Computed values

## Tl2Mn3Se4 (P42/mcm)
r2SCAN meta-GGA results
ΔH_f: -0.79 eV/atom